Q: What does r2SCAN meta-GGA give for Ta7VCr2Rh2 in Cm?
A: The cell volume per atom is 16 A^3/atom.

Task: estimate the HSE06 hybrid DFT result for a neutral vacancy on the Sb sublattice in a sheet of SbAsO3 (simulation box of 30 atoms).
Answer: thickness t measured between outermost atomic centres 4.322 Å, mean radial displacement of the defect's first coordination shell (positive outward) 0.203 Å and largest displacement magnitude among host-lattice atoms 1.667 Å

Task: estimate the HSE06 hybrid DFT result for a (110) thin film of MgRuGa (~14 Å thick).
Answer: density of states within about 0.2 eV of the Fermi energy 0.322 states/eV per atom

Q: What does DFT (PBEsol) give for the (110) surface plane of Hf2MnRh in Fm-3m (film thickness 4.5 Å)?
A: The density of states within about 0.2 eV of the Fermi energy is 1.132 states/eV per atom, the spin polarization near EF is -40.29 % and the largest local spin magnetic moment μ_spin is 1.885 μB.

Task: estimate the DFT (PBEsol) result for Fe2SiGe in P21.
Answer: density of states within about 0.4 eV of the Fermi energy 0.882 states/eV per atom, spin polarization near EF -30.97 %, largest local spin magnetic moment μ_spin 0.981 μB and ΔE_mix vs. P213 FeSi and P213 FeGe 32.77 meV/atom

Task: estimate the HISS result for a (010) thin film of Cu5Sb (≈8 Å thick, Sb → Bi substitution at the outermost Sb sites).
Answer: vacuum work function 4.2 eV

Task: estimate the PET-OMAD-S+D3(BJ) (machine-learned potential) result for Li4ZnN2 in R-3m.
Answer: cell volume per atom 10 A^3/atom

Task: estimate the r2SCAN meta-GGA result for the (100) surface plane of WCo3 in I4/mmm (film thickness 5.3 Å) (remark: doubtful).
Answer: surface energy per unit area 3.0 J/m^2

Q: What does r2SCAN meta-GGA give for the (11-20) surface plane of Y4PtZn2Al in R-3m (film thickness 9.9 Å)?
A: The surface energy per unit area is 1.1 J/m^2.

Task: estimate the HISS result for Mg8Hf3ZrPb4 in I4/mmm.
Answer: density of states within about 0.4 eV of the Fermi energy 0.369 states/eV per atom and ΔE_mix vs. P4/mmm Mg2HfPb and P4/mmm Mg2ZrPb -1.113 meV/atom

Task: estimate the r2SCAN meta-GGA result for a neutral vacancy on the Ba sublattice (site 2 of 2) in KBa4Bi3O in I4/mcm (simulation box of 36 atoms).
Answer: net spin magnetisation per cell 2 μB and largest local spin magnetic moment μ_spin 0.179 μB

Q: What does r2SCAN meta-GGA give for a neutral vacancy on the Ta sublattice in TaWMo2C4 in P3m1 (simulation box of 32 atoms)?
A: The mean radial displacement of the defect's first coordination shell (positive outward) is 0.084 Å and the largest displacement magnitude among host-lattice atoms is 0.100 Å.

Q: What does DFT (PBEsol) give for Ti6Al2O in P-3m1?
A: The cell volume per atom is 15 A^3/atom.

Q: What does r2SCAN+D3(BJ)-ATM give for the (11-20) surface plane of NaLiCuF6 in P312 (film thickness 10.1 Å)?
A: The density of states within about 0.2 eV of the Fermi energy is 0.301 states/eV per atom, the spin polarization near EF is -2.52 % and the largest local spin magnetic moment μ_spin is 1.011 μB.

Task: estimate the PET-MAD-S 1.6 (machine-learned potential) result for Ga replacing Al in Sr3Al2Sn4 in C2/m (substituted fraction x = 1/6).
Answer: energy of substitution -0.1 eV

Task: estimate the TASK result for an atomically thin sheet of Bi2Se2Te in R3m (1-layer).
Answer: electron band mass 0.16 m₀

Q: What does HISS give for the (100) surface plane of LaTi2Ga4 in I4/mmm (film thickness 6.8 Å)?
A: The calculated electronic band gap is 0.0 eV.

Task: estimate the r2SCAN+D4 result for the (110) surface plane of disilver trioxide in Fdd2 (film thickness 16.2 Å).
Answer: electron affinity (EA) 6.1 eV

Q: What does DFT-LDA give for neutral Co on the Sn site in Zr6CoSn2 in P-62m (simulation box of 27 atoms)?
A: The density of states within about 0.4 eV of the Fermi energy is 1.124 states/eV per atom.

Q: What does HSE06 hybrid DFT give for a neutral C vacancy (next to 6 Zr) in Hf2Zr3C2N3 in Cm (30-atom cell)?
A: The density of states within about 0.4 eV of the Fermi energy is 0.244 states/eV per atom.

Task: estimate the DFT (PBEsol) result for NiAuAgIn2 in P3m1.
Answer: cell volume per atom 19 A^3/atom

Task: estimate the DFT-LDA result for a neutral Al vacancy in CaGa3Al in I4mm (25-atom cell).
Answer: density of states within about 0.4 eV of the Fermi energy 0.332 states/eV per atom

Q: What does HSE06 hybrid DFT give for Sn3Ge5 in Pmm2?
A: The density of states within about 0.4 eV of the Fermi energy is 0.036 states/eV per atom.

Task: estimate the PBEsol+DMFT result for an atomically thin sheet of NbWS3Se in P21/m (2-layer-thick film).
Answer: largest lasting magnetic moment of any d shell in the paramagnetic regime 0.137 μB, largest instantaneous d-shell magnetic moment 1.685 μB and ratio of the quasiparticle effective mass to the band mass 1.060